Formula; Space group; Case; Theory; Remark; Result
L12 VRh3; -; +1.6% biaxial strain in the (001) plane; DFT (r2SCAN); -; "mean carrier speed at the Fermi energy 4.954 10⁵ m/s; strain-induced change in total energy 9.290 meV/atom; mean in-plane stress σ∥ (positive = tensile) 6.844 GPa"
PuNi3; Pm-3m; -; DFT (r2SCAN); -; mean carrier speed at the Fermi energy 1.020 10⁵ m/s
Fe2NiPd; P4/mmm; -; DFT (LDA); doubtful; mean carrier speed at the Fermi energy 4.606 10⁵ m/s
L12 YTl3; -; -; r²SCAN+rVV10; -; mean carrier speed at the Fermi energy 7.510 10⁵ m/s
Au3Cu; Pm-3m; -; rMS-RPBEl; -; mean carrier speed at the Fermi energy 8.174 10⁵ m/s
TaCu; Pm-3m; -; DFT (LDA); doubtful; mean carrier speed at the Fermi energy 3.805 10⁵ m/s
AuInSTe; R3m; -; WC; doubtful; mean carrier speed at the Fermi energy 3.829 10⁵ m/s
PtCu3; Pm-3m; -3% uniaxial strain along [110]; r²SCAN-L; doubtful; mean carrier speed at the Fermi energy 5.570 10⁵ m/s